According to HSE06 ΔSCF on r2SCAN+rVV10 geometries, a Si atom (in H2ISi; bonded to 2 H and I, and to Si of the surface) of reacted SiH2I2 (split into H2ISi (on Si) and I (on Si)) on bare Si(100), with buckled dimers (p(2×2)) (coverage 0.85 per nm²) (remark: its lab check passed, but had no case like this; other products may be lower; less sure, as electrons probably drifted into a level that the hole pulls down) has a Si 2p3/2 core ionization energy (relative to the vacuum level of the surface with no adsorbate, calibrated using one experimental peak) of 106.15 eV and a Si 2p3/2 core-level shift with respect to the substrate line of 1.85 eV. At the PBEsol ΔSCF on r2SCAN+rVV10 geometries level, a Si atom (in Cl5Si2; bonded to 3 Cl and Si) of the adsorbed product of the step O-H* + Si2Cl6 → O-Si(SiCl3)Cl2* + HCl (SiCl3 = trichlorosilyl) on amorphous SiO2 with 4.1 OH per nm² (coverage 0.69 per nm²) (remark: its lab check passed, but had no case like this; one small patch, and a learned potential made the glass; the surface is metastable, as it has a lower form; the product may have lower forms) shows a Si 2p3/2 core ionization energy (relative to the vacuum level of the surface with no adsorbate, calibrated using one experimental peak) of 108.49 eV and a Si 2p3/2 core-level shift with respect to the substrate line of -0.10 eV.